Computed values

formula  system  theory  E_B(Cu 2p3/2) (E_F = 0, calibrated to one experimental line) [eV]  XPS chemical shift of Cu 2p3/2 from the substrate component [eV]
bare Cu(111)  surface Cu atom (bonded to 9 Cu, and to O of the adsorbate; 0.1 Å above the adsorbate-free surface's top heavy atom) beside intact adsorbed HCOOH, coverage 1.14 per nm²  RPBE ΔSCF on r2SCAN+rVV10 geometries  932.46  -0.35